Simulation summary

hafnium(III) bromide [P6$_3$/mcm] was studied in rev-vdW-DF2 (remark: has imaginary modes; open d shells are described poorly without a U), where its nearest Br–Hf separation equals 2.679 Å and its nearest-neighbour Hf-Hf distance equals 3.052 Å.